DFT results

## Sc2IrBiO8 (Cmmm), point defect F_i⁰, 24-atom supercell, elemental reference states
BEEF-vdW results
remark: not the ground state; doubtful: it includes the strain energy of another functional's geometry
formation enthalpy: -0.40 eV

## BiVO4 (Pnna)
r²SCAN+D3(BJ) results
calculated largest spacing between adjacent energy levels near the Fermi level: 2.480 eV
calculated ε(lowest unoccupied) − ε(highest occupied): 2.480 eV

## GaAl3N2Sb2 (Cmm2)
PBEsol results
DOS near E_F (about ±0.4 eV): 0.233 states/eV per atom

## Ga9NAs8 (P31m), neutral Ga vacancy (site 1 of 4), 36-atom cell
PBEsol results
calculated ε(lowest unoccupied) − ε(highest occupied): 0.000 eV

## ZnTiN2 (I-42d), point defect Ti_Zn⁰, 40 atoms/cell
r²SCAN results
average nearest-neighbor outward relaxation at the defect site: -0.092 Å
largest atomic shift in the host crystal: 0.095 Å

## Pb6SeTe5 (Pmmm), neutral Pb vacancy (site 1 of 4), 24-atom cell, from the pure elements
r²SCAN+rVV10 results
remark: doubtful: it includes the strain energy of another functional's geometry
formation enthalpy: 2.52 eV

## Rb4TeSSe4 (Cm)
PBEsol results
calculated band-gap energy: 0.78 eV

## V2MoAl (P42/mmc), W substituting for Mo, 25% W
PBEsol results
DOS near E_F (about ±0.4 eV): 1.159 states/eV per atom

## V6AlFeN2 (Amm2)
AM05 results
DOS near E_F (about ±0.4 eV): 0.894 states/eV per atom

## chalcopyrite MgSiAs2, point defect Sc_Mg, site fraction 1/16
PBEsol results
remark: doubtful: the moment doesn't fit the electron count, so bands are partly filled on this k-mesh
total magnetization of the cell: 0.750 μB
maximum site-projected spin moment: 0.301 μB

## Ag2Al (P4/nmm), (001) surface, d_slab = 12.0 Å
r²SCAN+rVV10 results
DOS near E_F (about ±0.2 eV): 0.397 states/eV per atom

## 4H-ZnS, point defect As_Zn (site 2 of 2), site fraction 1/16
PBEsol results
total magnetization of the cell: 1 μB
maximum site-projected spin moment: 0.329 μB